{"compound": "V6O7", "space_group": "R-3", "method": "r2SCAN", "K0 [GPa]": 185}
{"compound": "In8AlAs9", "space_group": "Cmc21", "method": "r2SCAN+rVV10", "K0 [GPa]": 62}